Simulation summary

When the protolytic cleavage of a ligand from Co(CH$_{2}$CHCH$_{2}$)(CO)$_{3}$ by HN(CH$_{3}$)$_{2}$ yielding Co(N(CH$_{3}$)$_{2}$)(CO)$_{3}$ and CH$_{3}$CHCH$_{2}$ in the gas phase is calculated with ωB97M-V//ωB97X-D3(BJ) (remark: this method missed its lab check on activation energies), the enthalpic barrier at 298 K from infinitely separated reactants along the triplet reaction path is 125.6 kJ mol⁻¹. We ran r2SCAN-D4//ωB97X-D3(BJ) on the gas-phase abstraction MoH2(EtCp)2 + OH → MoH2(cyclo[C(CHCH3)CHCHCHCH])(EtCp) + H2O (remark: the same calculation in ωB97M-V missed its lab check on activation energies) and found that its ΔH‡ (298 K, doublet path, vs. separated reactants) is -76.2 kJ mol⁻¹. When the gas-phase ligand exchange Ti(CH3)2Cp2 + SiH2Cl2 → Ti(CH3)Cp2Cl + SiH2ClCH3 is calculated with ωB97M-V//ωB97X-D3(BJ) (remark: not checked against measurements; part of the path wasn't followed, so the barrier may be higher), the activation enthalpy ΔH‡ at 298 K for the singlet pathway from isolated reactants is 51.2 kJ mol⁻¹. When the protolytic elimination of CH$_{4}$ from Sn(CH$_{3}$)Cl$_{3}$ + HCl to form SnCl$_{4}$ in the gas phase is calculated with PBE0-D3(BJ)//ωB97X-D3(BJ) (remark: the same calculation in ωB97M-V missed its lab check on activation energies), the activation enthalpy ΔH‡ at 298 K for the singlet pathway from isolated reactants is 129.7 kJ mol⁻¹. When the protolytic elimination of HF from SiCl$_{3}$F + HCl to form SiCl$_{4}$ in the gas phase is calculated with PBE0-D3(BJ)//ωB97X-D3(BJ) (remark: the same calculation in ωB97M-V missed its lab check on activation energies), the activation enthalpy ΔH‡ at 298 K for the singlet pathway from isolated reactants is 160.4 kJ mol⁻¹. We ran r2SCAN-D4//ωB97X-D3(BJ) on the gas-phase ligand exchange BH2CH3 + SiH4 → BH3 + SiH3CH3 (remark: not checked against measurements) and found that its activation enthalpy ΔH‡ at 298 K for the singlet pathway from isolated reactants is 58.4 kJ mol⁻¹. When the gas-phase abstraction Sc(Me-amd)3 + OH → Sc(CH3NC(CH2)NCH3)(Me-amd)2 + H2O (Me-amd: N,N'-dimethylacetamidinate) is calculated with PW6B95-D3(BJ)//ωB97X-D3(BJ) (remark: the same calculation in ωB97M-V missed its lab check on activation energies), the ΔH‡ (298 K, doublet path, vs. separated reactants) is -24.7 kJ mol⁻¹. We ran r2SCAN-D4//ωB97X-D3(BJ) on the gas-phase ligand exchange Ru(Me-amd)2(CO)2 + SiH(CH3)3 → RuH(Me-amd)(CO)2 + Si(CH3)3(N(C(CH3)(NCH3))(CH3)) (Me-amd: N,N'-dimethylacetamidinate) (remark: not checked against measurements; part of the path wasn't followed, so the barrier may be higher) and found that its activation enthalpy ΔH‡ at 298 K for the singlet pathway from isolated reactants is 83.6 kJ mol⁻¹.